First-principles data

Zn5CdTe6 in R3m
functional: Stillinger-Weber (force field)
bulk elastic modulus: 50 GPa

Sn3Ge3S4Te2 in Cm
functional: DFT-PBEsol
Debye temperature (elastic): 224.3 K

CaSr2BaO4 in P4/mmm
functional: SevenNet-0 (machine-learned potential)
V/N: 18 Å³ per atom

WScMg2O6 in C2/m
functional: DFT-PBEsol
electronic density of states near the Fermi level (within about 0.4 eV): 0.419 states/eV per atom
VRH shear modulus G: 87.43 GPa
Young's modulus (Voigt–Reuss–Hill average): 226.1 GPa
max. Γ phonon freq. (computed cell): 771.1 cm^-1
ν_VRH: 0.293
polycrystalline longitudinal elastic wave velocity vl: 7.265 km s⁻¹

NbCsCl6 in R-3, pressure: 8 GPa
functional: hybrid DFT (HSE06)
V/N: 23 Å³ per atom

ordered AlP0.25As0.75 in P3m1
functional: BEEF-vdW
enthalpy of formation: -0.5 eV/atom

Ga2MgGeN4 in I-42m
functional: WC
V/N: 12 Å³ per atom

Fe2Si in P-3m1
functional: CHGNet 0.3.0 (machine-learned potential)
V/N: 11 Å³ per atom

CaS3 in P-421m
functional: r²SCAN+D3(BJ)
directionally averaged hole effective mass (harmonic mean): 1.323 m_e
max. Γ phonon freq. (computed cell): 469.4 cm^-1

GaO in Immm
functional: DFT (r2SCAN)
remark: without LO-TO splitting
highest optical phonon frequency at Γ: 590 cm^-1

2H-WSe2 in P63/mmc, +6.75% shear strain between [1-100] and [11-20]
functional: rVV10
lowest ω_opt(Γ) (< 0 if imaginary): 19.67 cm^-1

PbZr2GeS6Se2 in Cm
functional: r²SCAN+rVV10
directionally averaged hole effective mass (harmonic mean): 0.437 m_e

SnNi2Au2Sb in I4mm
functional: DFT (LDA)
remark: doubtful: it includes the strain energy of another functional's geometry
enthalpy of formation: -0.1 eV/atom

ThCr2Si2-type Ir2SmSi2
functional: MACE-MPA-0 (machine-learned potential)
enthalpy of formation: -1.1 eV/atom

PdF3 in R-3c, sheared by +5.4% between the [1-100] and [11-20] axes
functional: MACE-MPA-0 (machine-learned potential)
elastic strain energy: 2.752 meV/atom
τ: 1.135 GPa

RhLiNa2Cl6 in R3, +1.6% [0001] uniaxial strain
functional: MACE-MPA-0 (machine-learned potential)
elastic strain energy: 0.500 meV/atom
stress along the uniaxial loading direction (positive for tension): 0.379 GPa

Ru3Sc2Ta in P4/mmm
functional: DFT-PBEsol
remark: without LO-TO splitting
highest optical phonon frequency at Γ: 321 cm^-1

Ga2Ru2YB in P4/mmm
functional: SevenNet-l3i5 (machine-learned potential)
elastic modulus C44: 29.80 GPa
ν_VRH: 0.343
polycrystalline longitudinal elastic wave velocity vl: 5.140 km s⁻¹
transverse elastic wave velocity in the polycrystal: 2.511 km s⁻¹
Debye temperature (elastic): 334.2 K

Cs2Ge2BrCl5 in Cm
functional: r²SCAN+rVV10
directionally averaged hole effective mass (harmonic mean): 0.813 m_e

BiBaLi2P in I4mm
functional: DFT (LDA)
electronic density of states near the Fermi level (within about 0.2 eV): 0.203 states/eV per atom

HfSrO3 in R-3c
functional: DFT-PBEsol
lowest ω_opt(Γ) (< 0 if imaginary): -41.88 cm^-1

GaInLi2Se4 in I-4, lattice fixed to that of Li2InGaS4
functional: DFT-PBEsol
lowest ω_opt(Γ) (< 0 if imaginary): 40.11 cm^-1

SnCd2GeBr8 in P-1
functional: r²SCAN+rVV10
max. Γ phonon freq. (computed cell): 173.8 cm^-1
mixing energy relative to CdGeBr4 and CdSnBr4 in the C2/m structure: 3.504 meV/atom

BaPd2Ge in R-3m
functional: SevenNet-l3i5 (machine-learned potential)
enthalpy of formation: -0.7 eV/atom